GFN1-xTB (tight binding) gives ReMo3SSe7 (Pm) (remark: doubtful: it relaxed to a cell whose proportions differ from the given one's by over 8%) a calculated VBM–CBM gap of 0.0 eV.
LDA predicts that Ag2SbF8 (C2/m, no. 12) has a calculated VBM–CBM gap of 0.0 eV.
HSE06 gives W4Mo3 (R-3m) (+2.4% biaxial strain in the (0001) plane) a calculated VBM–CBM gap of 0.0 eV.
SCAN+rVV10 gives WSbBi (I4/mmm, no. 139) a calculated VBM–CBM gap of 0.0 eV.
PBEsol predicts that In2VF6 (C2/m, no. 12) (AFM stacking of FM (010) layers) has a calculated VBM–CBM gap of 0.0 eV.
HSE06+D3(BJ) gives C10F8 (P21/c, no. 14) (+2.4% axial strain in the [010] direction) a calculated VBM–CBM gap of 4.1 eV.
HSE06+D3(BJ) gives C14N2H6SeS (P1) a calculated VBM–CBM gap of 2.2 eV.
HSE06 predicts that RuGa (Immm, no. 71) has a calculated VBM–CBM gap of 0.0 eV.
DD-r²SCANH gives ordered BeZnTe0.5S1.5 (Cm, no. 8) a calculated VBM–CBM gap of 2.5 eV.
In the lab, As2S3 (amorphous) shows an optical gap of 2.32 eV (Tauc plot). PBE0 gives arsenious sulfide (P-1, no. 2) a calculated VBM–CBM gap of 3.5 eV.
DSH gives NaTiSe4 (P21/c) (+3% biaxial strain in the (010) plane) a calculated VBM–CBM gap of 2.1 eV.
GW (G0W0 from r²SCAN) gives Bi3NbO7 (C2221) (+2.4% biaxial strain in the (010) plane, other dimensions held) a calculated VBM–CBM gap of 2.9 eV.